First-principles data

Sr16Ag2Zr3Ti11O48 (P1); r²SCANh; net magnetic moment μ 0.0 μ_B/atom
(10-10) Ti2AuO surface (P63/mmc, hexagonal); r2SCAN; surface energy 1.2 J m-2
Sr6Nb2O11 (P1); r²SCAN+rVV10; bulk modulus 102 GPa
FeRh2Cu (Fm-3m, cubic); r2SCAN; G 74 GPa; modulus of elasticity in tension 200 GPa
TmPt9Bi2 (P-3m1, trigonal); r2SCAN; bulk modulus 183 GPa
TiSnO4 (Cmmm, orthorhombic); r2SCAN; elongation of the Wulff shape 1.16; Wulff shape flatness 1.21; area fraction of the dominant facet family in the Wulff shape 37 %; average surface energy of the equilibrium crystal shape 1.29 J m-2; formation energy at a particle size of 5 nm -2.455 eV atom⁻¹; ECS sphericity 0.93
RhSn10Ge4SbO32 (Fmm2, orthorhombic); HSE06; volume per atom 11 Å3/atom
Rb2LuScO4 (C2/m, monoclinic); r²SCAN+rVV10; volume per atom 15 Å3/atom
Nb4WCN4 (C2, monoclinic); r2SCAN; volume per atom 11 Å3/atom
Co6NbTe4 (P4/mmm, tetragonal); r2SCAN; volume per atom 20 Å3/atom
Sn2SF2 (I4/mmm, tetragonal); r²SCAN+rVV10; net magnetic moment μ 0.0 μ_B/atom
La2Rh3Al (R-3m, rhombohedral); r2SCAN; specific surface energy of the easiest face in its most favourable termination 0.92 J m-2; Φ (lowest-energy face, lowest-energy termination) 1.85 eV; plan-view Rh share of the lowest-surface-energy plane 40 %